{"formula": "monoclinic HfO₂", "sg": "#14", "case": "C atom occupying an O lattice site complexed with a Zr atom occupying a Hf lattice site, S = 1/2 center of charge +3 and roughly C1 symmetry, on the O site coordinated by 3 Hf at 2.08 Å on average", "xc": "hybrid DFT (HSE06)", "total spin population on the C atoms [electrons]": 0.55, "total spin population on the Hf atoms [electrons]": 0.16, "total spin population on the O atoms [electrons]": 0.29, "total spin population on the Zr atoms [electrons]": 0.01}
{"formula": "4H-SiC", "case": "C-on-Si antisite defect complexed with a F atom occupying a C lattice site, 4H polytype, Si(h) and C(k) sites, q = +2, S = 1/2, symmetry ~Cs", "xc": "hybrid DFT (HSE06)", "total spin population on the C atoms [electrons]": 0.69, "total spin population on the F atoms [electrons]": 0.03, "total spin population on the Si atoms [electrons]": 0.29}
{"formula": "C", "sg": "Fd-3m", "case": "Ge on C's site next to interstitial C, charge +1, spin 1/2, about C1 symmetry", "xc": "DD-PBE0 on HSE06 geometries", "total spin population on the C atoms [electrons]": 0.99, "total spin population on the Ge atoms [electrons]": 0.01}